- SnGeSeS3 (P1): PBE+D3(BJ) (remark: doubtful: it includes the strain energy of another functional's geometry) ΔE_mix vs. I-4 SnGeS4 and I-4 SnGeSe4 2.610 meV/atom